Calculated properties

BaIrPdIn2 (P4/nmm), (100) surface, 9.3 Å film / HSE06 (remark: doubtful: it includes the strain energy of another functional's geometry) / surface energy γ: 0.76 J m-2
SSb2Sc2Se (P4mm) / PBEsol / alloy formation enthalpy from the P4/nmm parent compounds ScSbS and ScSbSe: 9.301 meV/atom